crystal & symmetry & theory & K$_{0}$ [GPa] \\
\hline
AlSbO$_{4}$ & Cmmm & r2SCAN & 226 \\